DFT results

Calculations on NbVO5 (P21/c) with r2SCAN+U+rVV10 yield a net spin moment of 0.00 Bohr magnetons per atom. With r²SCAN, we obtain for CuCdZnAlTe4 (I-4) a net spin moment of 0.00 Bohr magnetons per atom. Calculations on MgRhPdSb (P4/nmm) with r²SCAN yield a net spin moment of 0.00 Bohr magnetons per atom. Calculations on Li₁₆O₇ (Fm3̄m) with r²SCAN yield a net spin moment of 0.00 Bohr magnetons per atom.